First-principles data

| Formula | Case | Theory | Remark | Result |
|---|---|---|---|---|
| adsorbate-free Ru (0001) facet | surface Ru atom (bonded to 9 Ru, and to In of the adsorbate; level with the adsorbate-free surface's top heavy atom; one of 3 alike) beside the adsorbed product of the step InMe3 → InMe2* + Me*, coverage 0.99 per nm² | r2SCAN on r2SCAN+rVV10 geometries | the product may have lower forms | Bader charge of Ru (ground state) -0.11 e; Bader charge of Ru (with the core hole, counting its charge) -0.38 e |
| pristine RuAl(110) | Ru atom (in O3Ru; bonded to 3 O, and to 2 Ru of the surface) of reacted RuO4 (split into O2Ru (on Al and Ru) and 2 × O (on Al and Ru)), coverage 1.00 per nm² | r2SCAN on r2SCAN+rVV10 geometries | other products may be lower | Bader charge of Ru (ground state) 0.96 e; Bader charge of Ru (with the core hole, counting its charge) 0.62 e; adsorbate's gain of Bader electrons with the core hole (which overstates the charge transfer) 1.15 |